{"formula": "CoGe (cobalt monogermanide)", "sg": "Pnma", "case": "-3% biaxial strain in the (010) plane, other dimensions held", "xc": "vdW-DF-cx", "DOS near EF (about ±0.2 eV) [states/eV per atom]": 0.765}